magnesium-doped c-GaN with a doping level of 10^16 cm⁻³, grown in 10^−2 bar of hydrogen at 850 °C (anion share 0.9) and post-annealed at 800 °C
functional: VASP (PBEsol with hybrid band edges)
remark: hydrogen from H2 or its compound with the anion, whichever gives it the lower chemical potential
acceptor energy level: 0.127 eV

CuGaSe2:Mg ([Mg] = 10^19 cm⁻³, growth temperature 850 °C, anion share 1, Cu share 1)
functional: VASP (PBEsol)
acceptor energy level: 0.0408 eV

Cu2O (dopant: Na, doping density: 10^17.5/cm³, growth: 450 °C at anion share 1)
functional: our DFT code (r2SCAN)
acceptor energy level: 0.145 eV